Formula, Space group, Case, Functional, Result
cubic TiSrO₃, Pm3̄m, substitutional Sc impurity at the Sr site, DFT (r2SCAN), Bader charge on Sc for defect charge state q = +1 2.10 e
bare InN(0001)-2×2 surface with In adatoms, -, "neutral Sc atom on In's site, surface cell area 1.30 nm²", r2SCAN+rVV10, "Bader charge of the Sc atom (in an adatom's place) 1.43 e; Bader charge of the Sc atom (in the top atomic layer (a site that bears an adatom)) 1.82 e; Bader charge of the Sc atom (in the top atomic layer (a threefold site)) 1.87 e; Bader charge of Sc in the third atomic layer 1.90 e; q(Sc), Bader, 5th atomic layer 1.91 e"